First-principles data

formula & symmetry & system & method & remark & result \\
\hline
trigonal silver fulminate (AgNCO) & - & Si at the C position, 1 out of 6 & HSE06 & - & calculated largest gap near E_F 2.400 eV; calculated gap between the highest occupied and lowest unoccupied levels 2.400 eV \\
RbLiZnTe2 & No. 119 & - & PBEsol & doubtful: it relaxed to a cell whose proportions differ from the given one's by over 8% & electron effective mass 0.16 m0 \\
WRh3Al2 & - & slab cut parallel to the (101) plane, ~11 Å thick ({301} of the parent tetragonal lattice), outermost Al replaced by Ti & HSE06 & - & calculated VBM–CBM gap 0.00 eV \\
Sc2Co2RhSn2 & No. 8 & - & r2SCAN & - & volume 16.8 Å3/atom \\